| Compound | Space group | Functional | Remark | Highest zone-center phonon [cm⁻¹] |
|---|---|---|---|---|
| triclinic GaBr2I | P-1, no. 2 | BEEF-vdW | without LO-TO splitting | 300 |
| tetragonal Cu2HgTiS4 | I-42m, no. 121 | r2SCAN | without LO-TO splitting | 408 |